Simulation summary

We ran BEEF-vdW on hexagonal Pd1 U1 Zn1 (space group P-62m, no. 189) (remark: not the ground state) and found that its net spin moment is 0.86 μB per atom.

When orthorhombic Co7 Cu4 Li1 (space group Pmm2, no. 25) is calculated with TM, the net spin moment is 0.92 μB per atom.

We ran DFT (r2SCAN) on tetragonal Hf1 Mn2 Ni9 (space group I4/mmm, no. 139) (I4/mmm order with 56% unlike pairs) and found that its net spin moment is 0.94 μB per atom.

We ran DFT (r2SCAN) on tetragonal Co4 Ga2 Mg1 Ta1 (space group P4/mmm, no. 123) (+2.25% uniaxial strain along [110], other dimensions held) and found that its net spin moment is 0.21 μB per atom.